Simulation summary

CuAgC4N6 (Amm2), (001) plane strained biaxially by -1%; r2SCAN meta-GGA; electron band mass: 0.42 m₀
LuScTa2N4O2 (Fmm2); r2SCAN meta-GGA (remark: doubtful); electron band mass: 0.59 m₀